DFT results

crystal, symmetry, case, functional, remark, result
orthorhombic VSnS3Se, "Ima2, orthorhombic", biaxially strained by -2% in the (001) plane, PBEsol, -, "density of states within about 0.4 eV of the Fermi level 0.513 states/eV per atom; spin polarisation near the Fermi level 34.73 %; largest spin moment on one atom 0.795 μB; energy relative to the unstrained cell 3.676 meV/atom; mean in-plane stress, positive in tension -1.419 GPa"
tetragonal MnCdGe2As4, "I-4, tetragonal", -, r2SCAN, -, energy of formation -0.17 eV per atom
trigonal BaMnZnF6, "P312, trigonal", -, MACE-MPA-0 (machine-learned potential), -, lowest optical phonon at the zone centre (negative if imaginary) 56.14 cm⁻¹
monoclinic C3H6CrN2O6, "P21/m, monoclinic", at a pressure of 1 GPa, MN12-SX, -, calculated smallest direct gap 2.890 eV
tetragonal Ti3Au5, "P4/mmm, tetragonal", -, LDA, -, calculated band gap 0.00 eV
orthorhombic ordered Hf0.2Ti0.8N, "Immm, orthorhombic", +1% uniaxial strain parallel to [010], r2SCAN, -, volume 10.1 Å³ per atom
cubic ZrNbMn4, "F-43m, cubic", up-up-down-down antiferromagnetic order, GAM, -, density of states within about 0.2 eV of the Fermi level 1.452 states/eV per atom; largest spin moment on one atom 3.198 μB
tetragonal Nb3Mn2Pd, "P4/mmm, tetragonal", -, OFR2, doubtful: it includes the strain energy of another functional's geometry, energy of formation -0.15 eV per atom
trigonal ZrSn2PtS8, "P3m1, trigonal", +2% uniaxial strain parallel to [1-100], r2SCAN+rVV10, -, volume 22.0 Å³ per atom
cubic Sc3PbB, "Pm-3m, cubic", -, HSE06, -, calculated band gap 0.00 eV
monoclinic CaPdSn, "P21/c, monoclinic", -, PBEsol, -, elastic Debye temperature 183.9 K
BeMnO2, I-42d, -, PET-OMat-S (machine-learned potential), not the ground state, lowest optical phonon at the zone centre (negative if imaginary) 129.4 cm⁻¹
RbLiPbF6, P312, on the lattice of RbLiGeF6, r2SCAN, doubtful, hole mass (harmonic mean over directions) 7.261 m_e
cubic Lu3ScSb4, "Pm-3m, cubic", -3% uniaxial strain parallel to [111], PBEsol, doubtful, energy relative to the unstrained cell 2.723 meV/atom
rhombohedral OsNiF6, "R-3, rhombohedral", -, r2SCAN, -, density 6.163 g/cm³; lattice constant a 4.960 Å; lattice constant c 13.77 Å
Pd4Ni3Sn2, C2/m, -, PBEsol, -, mean distance from the Ni site to its 12 nearest neighbours 2.711 Å